SnNb4SiC2 (space group P-6m2) by DFT (r2SCAN) → heat of formation -0.54 eV atom⁻¹
CNBr (space group Pmmn) by r2SCAN+D4 → heat of formation 0.51 eV atom⁻¹ [observed: formation enthalpy 32.5 kcal/mol (298 K, alkaline hydrolysis calorimetry)]
Be2PtSe3 (space group P-3m1) by DFT (r2SCAN) → heat of formation -0.55 eV atom⁻¹
La3Ca2N3H4 (space group R-3m) by DFT (r2SCAN) → heat of formation -0.96 eV atom⁻¹
SnCaN2 (space group R-3m) by DFT (r2SCAN) → heat of formation -0.60 eV atom⁻¹
Li2Ge2O5 (space group Pmn21) by DFT (r2SCAN) → heat of formation -1.99 eV atom⁻¹
delta3-molybdenum mononitride by DFT (r2SCAN) → heat of formation -0.49 eV atom⁻¹ [observed: MoN (phase not stated): formation enthalpy -70 kJ/mol]
CuAsSe3 (space group P-31m) by DFT (r2SCAN) → heat of formation -0.01 eV atom⁻¹
Ac2Hf3O9 (space group P-3c1) by DFT (r2SCAN) → heat of formation -3.76 eV atom⁻¹
La4Pt2Au (space group C2/c) by DFT (r2SCAN) → heat of formation -0.99 eV atom⁻¹
Zr2Na2P2O (space group I4/mmm) by r2SCAN+rVV10 → heat of formation -1.46 eV atom⁻¹
Hf2GeSiO8 (space group I-4m2) by DFT (r2SCAN) → heat of formation -3.12 eV atom⁻¹